Simulation summary

Formula & Case & Theory & Remark & Activation energy for molecular desorption from the Arrhenius equation at 250 °C [eV] & lg(k$_{des}$/s⁻¹), molecular desorption, T = 150 °C & lg(k$_{des}$/s⁻¹), molecular desorption, T = 250 °C & lg(k$_{des}$/s⁻¹), molecular desorption, T = 350 °C \\
\hline
OH-terminated amorphous HfO$_2$ (6.7 OH nm⁻²) & HfCl4 adsorbed on a full inhibitor layer of butyl(dimethylamino)dimethylsilane (bound by SiMe2(nBu)(NMe2) + H* → SiC6H15* + C2H7N; 2.5 per nm²), slab cell with a surface area of 1.19 nm² & transition-state theory on ωB97M-V//r²SCAN+rVV10 & not checked against measurements; one patch of a glass that a learned potential made; with estimated vibrations & 0.44 & 11.2 & 12.2 & 12.9 \\